Simulation summary

GdCuF₆ (R3̄m, no. 166) was studied in r2SCAN (remark: doubtful), where its conduction-band effective mass equals 1.19 mₑ. Mg₂CdHg₃O₆ (C2/m, no. 12) was studied in HSE06, where its conduction-band effective mass equals 0.45 mₑ. Within revTPSS, ferroelectric orthorhombic ZrO₂ (remark: doubtful) is found to have a conduction-band effective mass of 1.97 mₑ. C₂Cl₄N₃P (Cmcm, no. 63) (-2% uniaxial strain along [001]) was studied in r2SCAN+D3(BJ) (remark: doubtful), where its conduction-band effective mass equals 3.81 mₑ. CdB₂O₄ (I4/m, no. 87) (-3.6% uniaxial strain along [001], other dimensions held) was studied in GLLB-SC, where its conduction-band effective mass equals 0.68 mₑ. Within r2SCAN, ordered Mg₀.₆Hg₀.₄Se₀.₂Te₀.₈ (R3m, no. 160) (+2% biaxial strain in the (0001) plane, other dimensions held) is found to have a conduction-band effective mass of 0.08 mₑ. ordered W₀.₇₅Mo₀.₂₅O₃ (Pmmm, no. 47) was studied in vdW-DF (remark: doubtful: the gap is so narrow that the bands may be inverted), where its conduction-band effective mass equals 0.23 mₑ. Ga6AlPSb6 (Imm2) (-3% biaxial strain in the (001) plane) was studied in r2SCAN+rVV10, where its conduction-band effective mass equals 0.27 mₑ. Ba2CaB2Se6 (C2/m) was studied in HSE06, where its conduction-band effective mass equals 0.83 mₑ. Na₂CdBr₄ (Cmmm, no. 65) (-2.25% uniaxial strain along [001]) was studied in rSCAN, where its conduction-band effective mass equals 0.38 mₑ. Within rVV10, C3H5N9 (P-1) (at 3 GPa) is found to have a conduction-band effective mass of 1.80 mₑ. Within r2SCAN, KSrP (P4/nmm, no. 129) is found to have a conduction-band effective mass of 0.30 mₑ. Within r2SCAN+D3(BJ), CH₃SiNO (Pnma, no. 62) is found to have a conduction-band effective mass of 1.08 mₑ. Within MS2, CO₂ (P4₂/mnm, no. 136) (at 1.5 GPa) is found to have a conduction-band effective mass of 0.73 mₑ. Within PBEsol, Ag₂Bi₂ZrO₄Se₂ (I4/mmm, no. 139) (+0.75% biaxial strain in the (001) plane) is found to have a conduction-band effective mass of 0.22 mₑ. Within PBEsol, ordered Zr₀.₅Ti₀.₅GeO₄ (I4̄, no. 82) (+2.4% biaxial strain in the (001) plane, other dimensions held) (remark: doubtful) is found to have a conduction-band effective mass of 6.71 mₑ.